Calculated properties

Formula, Case, Functional, Remark, "Lower bound on log10 of the ratio of uptake rates, Mo(110) to Si3N4, at 250 °C", "Lower bound on log10 of the ratio of uptake rates, Mo(110) to Si3N4, at 400 °C", "Lower bound on log10 of the ratio of uptake rates, Mo(110) to Si3N4, at 550 °C", Upper limit of log10(R_Mo(110)/R_Si3N4) for uptake at 250 °C, Upper limit of log10(R_Mo(110)/R_Si3N4) for uptake at 400 °C, Upper limit of log10(R_Mo(110)/R_Si3N4) for uptake at 550 °C
bare Mo(110) versus amorphous Si3N4 with surface densities of 4.3 nm⁻² NH2 and 4.3 nm⁻² NH, "initial uptake of MoCl5 after the inhibitor methanesulfonic acid (100 Pa; a full layer wherever it stays), precursor at 10 Pa", transition-state theory on r²SCAN+rVV10 (no better than guessing on published processes), "this method missed its lab check on sticking probabilities; first steps on ideal surfaces, not a film's selectivity; one patch of a glass that a learned potential made; the limits are for a further step that takes 1 s or no time; the slab has a lower form; this approach missed its lab check on selectivity; uptake on Mo(110) is rough; uptake on Si3N4 is rough", 5.8, 1.8, -0.7, 18.9, 13.4, 11.2